Computed values

hybrid DFT (HSE06) gives the (11-20) surface of Ti2Ru4PtAl3 (R3m) (4.3 Å film) a calculated band gap Eg of 0.00 eV.